DFT results

Compound & Case & Functional & Remark & Result \\
\hline
bare W(110) slab & reaction MeSO3H → CH3O3S* + H* (by C-H scission; MeSO3H = methanesulfonic acid), surface cell area 1.13 nm² & rev-vdW-DF2//r2SCAN+rVV10 & r2SCAN+rVV10 missed its lab check on barriers; a lower path may exist; a lower, reacted state exists & activation barrier (from the adsorbed state) 0.59 eV \\
reaction Mo((CH3)3CN)2(N(CH3)2)2* → Mo((CH3)3CN)(N(CH3)2)2* + (CH3)3CN* on Mo(110) & - & rev-vdW-DF2 & - & Mo-N distance in the transition state (breaking bond) 3.68 Å; magnitude of the transition state's imaginary frequency (rigid slab) 97 cm-1; net Bader charge on the adsorbate in the transition state -1.66 e; zero-point correction to the forward barrier -0.02 eV \\
cobalt-doped ZrO$_{2}$ in the polar Pca2_1 phase, Co on 3.12% of cation sites with compensating V_O on 1.56% of O sites & σ = 0, single SQS configuration, Zr$_{31}$CoO$_{63}$ & PBEsol & not checked against measurements & mean optical permittivity 5.53 \\
Ga-Zn-O in the amorphous phase (Ga:Zn at. ratio 1:1) & O atom (bonded to 2 Ga and 2 Zn; 3.24 Å from the defect) at an O vacancy holding one H (charge -1; as H on metal; the missing O was bonded to 2 Ga and 1 Zn; nearest metals Ga at 1.9 Å, Zn at 1.9 Å, Ga at 2.4 Å, Zn at 3.2 Å and Ga at 3.3 Å) & LAK on r2SCAN geometries & such values missed their lab check; a learned potential made the glass; metals trap two of the electrons, and in HSE06 such forms are almost never as stable as charge +1 & quadrupole coupling C_Q of ¹⁷O 2.25 MHz \\
AlH$_{2}$* → AlH* + H* on the Al-terminated Al$_{3}$Ti(110) surface & - & harmonic transition-state theory on r2SCAN+rVV10//rev-vdW-DF2 & the same calculation in rev-vdW-DF2 missed its lab check on barriers & log10 of the forward rate constant in s⁻¹ (200 °C) 10.2; log10 of the forward rate constant in s⁻¹ (300 °C) 10.8; log10 of the forward rate constant in s⁻¹ (400 °C) 11.2; log10 of the backward rate constant in s⁻¹ (300 °C, per site at unit coverages) 10.8 \\
wurtzite Al$_{0.75}$Sc$_{0.25}$N carrying Be on the cation sublattice at 4.17% site occupancy and O on the anion sublattice at 4.17% site occupancy & cell and ions relaxed to zero stress, one Al$_{34}$Sc$_{12}$Be$_{2}$N$_{46}$O$_{2}$ SQS cell, single ferroelectric domain & r2SCAN+rVV10 & not checked against measurements & elastic constant C11 318 GPa; elastic constant C12 143 GPa; elastic constant C13 127 GPa; elastic constant C33 241 GPa; elastic constant C44 105 GPa \\
the reaction CO* → C* + O* on Al-terminated RuAl(100) & - & rev-vdW-DF2 & this method missed its lab check & activation barrier from the adsorbed reactant 0.68 eV; energy of the transition state relative to the gas-phase reactant -0.18 eV \\
beta-trisilicon tetranitride & $\mathrm{C_{N}}$-$\mathrm{C_{Si}}$ pair, charge +2, spin 1/2, on the N site with 3 Si at a mean 1.73 Å, about Cs symmetry, nucleus: C with 2 N at 1.36 Å and 1 C at 1.47 Å, part of the defect, 1.47 Å from the atom with the most spin & r2SCAN on HSE06 geometries & in a test radical the isotropic part was over 25% off the all-electron value & isotropic ¹³C hyperfine coupling a -35.1 MHz; axial ¹³C hyperfine coupling b (A∥ = a + 2b) -1.72 MHz \\